Calculated properties

With GGA-PBEsol, we obtain for the (101) surface of L10 AuCu (P4/mmm) (6.6 Å film) an electronic density of states near the Fermi level (within about 0.2 eV) of 0.318 states/eV per atom.
With vdW-DF-cx, we obtain for a neutral vacant B site in CuB₂SnO₆ (P1̄, triclinic) (pure-element reservoirs, 30-atom supercell) (remark: doubtful: it includes the strain energy of another functional's geometry) a formation energy E_f of 9.06 eV.
With GGA-PBEsol, we obtain for the (001) surface of Ba2Si (Pnma) (19.9 Å film) a surface energy γ of 0.48 J/m².
With LDA, we obtain for the GaPdMg (100) surface (Pnma, orthorhombic) (11.6 Å thick film) a vacuum work function of 3.69 eV.